Computed values

Calculations on lithium calcium borate (LiCaBO3) (P-1, no. 2) with r²SCAN yield a static permittivity of 7.3.

Calculations on BiCa2O6Sb (R3, no. 146) with GGA-PBEsol yield a static permittivity of 18.8.